{"formula": "InGaZnO4 in the amorphous phase", "case": "O atom (bonded to 1 In, 1 Ga and 1 Zn; 3.30 Å from the defect) at an O vacancy holding one H (charge +1; as H on metal; the missing O was bonded to 2 In and 1 Ga; nearest metals Ga at 1.8 Å, In at 2.2 Å, In at 3.0 Å, Ga at 3.7 Å and Ga at 3.7 Å)", "xc": "r²SCAN", "remark": "such values missed their lab check; a learned potential made the glass", "C_Q (e²qQ/h) of ¹⁷O [MHz]": 4.86, "quadrupolar asymmetry": 0.62}